First-principles data

An isolated sheet of S2 Se2 Sn1 Ti1 was studied in HSEsol (remark: doubtful: this k-mesh is coarse for a metal), where its workfunction equals 5.98 eV.

An isolated sheet of Ge2 S3 Te1 (ε_biax = -0.8% in plane) was studied in WC (remark: doubtful), where its workfunction equals 5.29 eV.

Within WC+SOC, an isolated sheet of Re2 S2 Se1 Te1 (at the lattice parameters of W2S2SeTe) (remark: doubtful) is found to have a workfunction of 4.77 eV.

An isolated sheet of S3 Sn1 Te1 Ti1 (at the lattice parameters of ZrSnTeS3) was studied in rev-vdW-DF2 (remark: doubtful), where its workfunction equals 5.98 eV.

Within PBEsol, an isolated sheet of zinc indium telluride (ZnIn2Te4) (remark: doubtful) is found to have a workfunction of 5.77 eV.

An isolated sheet of tantalum disulfide (TaS2) was studied in rev-vdW-DF2, where its workfunction equals 5.25 eV.

Within PBEsol, an isolated sheet of zirconium silicon telluride (ZrSiTe) (uniaxially strained by +2% along a shortest lattice vector) is found to have a workfunction of 4.79 eV.

An isolated sheet of Re1 Se1 Te1 was studied in r2SCAN, where its workfunction equals 4.41 eV.

An isolated sheet of Re1 Se4 Ti1 was studied in LDA, where its workfunction equals 5.51 eV.

An isolated sheet of Bi4 Ge1 Se8 Sn1 (ε_biax = +1% in plane) was studied in r2SCAN+D3(BJ) (remark: doubtful), where its workfunction equals 5.82 eV.

Within PBEsol, an isolated sheet of Mo1 Re1 S4 is found to have a workfunction of 4.49 eV.

Within r2SCAN, an isolated sheet of Mo1 Se8 Sn3 (remark: not the ground state) is found to have a workfunction of 5.70 eV.

Within LDA+U, an isolated sheet of O6 Re1 W1 (remark: doubtful) is found to have a workfunction of 7.10 eV.

An isolated sheet of Ge1 Se1 Te1 (ε_biax = -0.5% in plane) was studied in PBEsol (remark: doubtful), where its workfunction equals 5.07 eV.

Within mBEEF, an isolated sheet of Nb2 S3 Te1 (uniaxially strained by -1.6% along a shortest lattice vector) (remark: doubtful) is found to have a workfunction of 6.10 eV.

An isolated sheet of niobium disulfide (NbS2) (-1% in-plane uniaxial strain perpendicular to the shortest lattice vector) was studied in WC, where its workfunction equals 5.27 eV.

A sheet of Cd2SeTe was studied in r2SCAN, where its workfunction equals 4.80 eV.

Within WC+SOC, an isolated sheet of Nb2 S2 Se1 Te1 (remark: doubtful) is found to have a workfunction of 5.72 eV.

Within rev-vdW-DF2, a sheet of In2Sb2STe5 (on the lattice of Bi2Sb2STe5) (remark: doubtful) is found to have a workfunction of 5.16 eV.

Within r2SCAN+rVV10, an isolated sheet of Nb2 Pd1 Se6 is found to have a workfunction of 5.36 eV.

An isolated sheet of Bi2 Ge1 Se4 was studied in LDA (remark: doubtful), where its workfunction equals 5.02 eV.

Within r2SCAN, an isolated sheet of Nb1 Se4 Sn1 is found to have a workfunction of 5.52 eV.

Within MS2, an isolated sheet of Ag1 Ga2 S5 Sb1 (ε_biax = +2% in plane) (remark: doubtful: the k-mesh, or the interpolation on it, may be too coarse) is found to have a workfunction of 4.02 eV.

Within r2SCAN, an isolated sheet of americium oxychloride (AmOCl) (remark: doubtful) is found to have a workfunction of 5.48 eV.

Within LDA, an isolated sheet of S1 Se3 Sn1 Zr1 (-1% in-plane uniaxial strain perpendicular to the shortest lattice vector) (remark: doubtful) is found to have a workfunction of 5.98 eV.

An isolated sheet of Hf1 S3 Sn1 Te1 was studied in TASK (remark: doubtful), where its workfunction equals 5.54 eV.

A sheet of NbMoTe4 was studied in PBEsol, where its workfunction equals 5.05 eV.

Within r2SCAN, an isolated sheet of Co1 Fe1 I1 P1 (remark: doubtful) is found to have a workfunction of 3.06 eV.

Within PBEsol, an isolated sheet of S1 Se1 Ta1 (at the lattice parameters of MoSSe) (remark: doubtful) is found to have a workfunction of 5.59 eV.

An isolated sheet of Mo1 Re1 Se4 (ε = +1% along the shortest lattice translation, zero transverse strain) was studied in WC, where its workfunction equals 4.53 eV.

An isolated sheet of Hf1 S2 Te2 Zr1 was studied in r2SCAN+rVV10 (remark: doubtful), where its workfunction equals 5.08 eV.

A sheet of Ti2MoS6 was studied in PBEsol, where its workfunction equals 6.04 eV.